First-principles data

Formula  Space group  System  Method  Remark  Result
aqueous conversion of [Co(C3H6NO3)(H2O)4]⁺ (octahedral, quartet, ligand bound by 1 amine N and 1 carboxyl O, protonated at alcohol O) to [Co(C3H6NO3)(H2O)3]⁺ (octahedral, quartet, ligand bound by 1 alcohol OH, 1 amine N and 1 carboxyl O, protonated at coordinated alcohol O)  -  balanced by liquid water; ligand, in any protonation state: L-serinate  ωB97M-V/SMD//B3LYP-D4 with 12 explicit outer waters and a learned potential's vibrations  not checked against measurements; unsure by about 10 kJ/mol  standard Gibbs energy change at 25 °C 14.0 kJ/mol
β-Si₃N₄  P6₃/m, #176  Si self-interstitial (Siᵢ), μ_tot(q = -1) = 1 μB, μ_tot(q = -2) = 0 μB  DD-r2SCAN  such values missed their lab check  vertical emission energy if radiative (electron capture at charge -1) 0.69 eV; vertical photoionization energy (electron release from charge -2) 3.31 eV; vertical emission energy if radiative (hole capture at charge -2) 3.65 eV; vertical photoionization energy (hole release from charge -1) 6.26 eV
clean (001) surface of monoclinic WO₃  -  ordered monolayer of the sulfonic acid C10H5F17O3S (R-SO3H → RSO3* + H*, R = 1H,1H,2H,2H-perfluorodecyl, H* on a surface anion)  rev-vdW-DF2  not checked against measurements; a small difference, which magnifies errors; at one density or more, protons moved, so the layer isn't quite the equation's product  reaction energy per added molecule (on going from 1.84 to 3.69 per nm², negative if favourable) -2.2 eV
pair of neutral O and W atoms in vacuum  -  lowest-lying electronic state obtained  scalar-relativistic r2SCAN  -  highest occupied orbital energy (0.2 Å apart) -3.76 eV; highest occupied orbital energy (0.25 Å apart) -3.71 eV; highest occupied orbital energy (0.3 Å apart) -3.82 eV; highest occupied orbital energy (0.35 Å apart) -4.46 eV; highest occupied orbital energy (0.4 Å apart) -4.84 eV; highest occupied orbital energy (0.45 Å apart) -4.89 eV
α-Al₂O₃ (surface orientation (0001), no adsorbates)  -  ordered monolayer of C6H6O (R-OH → RO* + H*, R = phenyl, H* on a surface anion), 3.41 molecules/nm², 2 per cell  BEEF-vdW on rev-vdW-DF2 geometries  this kind of calculation missed its lab check; such changes were mostly too negative  change in work function on coating (the step in the vacuum level, with no band bending) 0.18 eV
amorphous InGaZnO4 (cooled at 3 K/ps)  -  O atom (bonded to 2 Ga and 1 Zn at 1.83 to 2.04 Å), defect-free, quenched sample 4  r2SCAN with semicore states  such values missed their lab check; a learned potential made the glass  quadrupole coupling C_Q of ¹⁷O 4.57 MHz
the gas-phase dissociative ionization e⁻ + NiOI → NiO + I⁺ + 2 e⁻  -  -  ωB97M-V//ωB97X-D3(BJ)  not checked against measurements; includes a large, rough spin-orbit shift  thermochemical threshold energy at 0 K 12.59 eV
aqueous [TeO2(OH)]⁻  -  trigonal pyramidal, singlet  B3LYP-D4/C-PCM with no outer waters  -  bond length from Te to oxo 1.869 Å; bond length from Te to hydroxide 2.035 Å
Sc-doped wurtzite GaN with Sc on 41.7% of cation sites, confined to alternate (0001) planes  -  single-domain configuration, supercell of Ga₂₈Sc₂₀N₄₈, σij = 0 for all components  LDA  not checked against measurements  piezoelectric constant e33 1.53 C/m²; piezoelectric constant e31 -0.43 C/m²; piezoelectric constant e15 -0.32 C/m²; piezoelectric constant e31,f of a clamped film -1.27 C/m²
MeNH2 adsorbed on amorphous HfO2 with 6.7 OH per nm²  -  adsorbed without dissociation, 0.84/nm²  r2SCAN+rVV10  one small patch, and a learned potential made the glass  shortest bond from adsorbate N to surface Hf 2.42 Å; largest change in C-N bond length on adsorption 0.009 Å; largest change in C-H bond length on adsorption -0.009 Å; largest change in N-H bond length on adsorption 0.006 Å
hexagonal BN  -  vacancy–H defect pair (V(N)–Hᵢ), at the measured lattice, charge 0, Cs symmetry, local vibrational mode: the only one, mainly a stretch of B-H  r2SCAN  -  anharmonic fundamental wavenumber (along this mode alone) 2584 cm-1; anharmonic first-overtone wavenumber 5072 cm-1; anharmonic fundamental wavenumber (with D in place of H) 1927 cm-1; anharmonic H/D wavenumber ratio 1.341; anharmonic change of the wavenumber (from the harmonic one) -3.6 %
amorphous indium zinc oxide with an atomic In:Zn ratio of 2:1  -  In atom (bonded to 6 O at 2.12 to 2.37 Å), non-defective cell, melt-quench realization 2  LAK on r2SCAN geometries  such values missed their lab check, which had only other elements; a learned potential made the glass  quadrupole coupling C_Q of ¹¹⁵In 241 MHz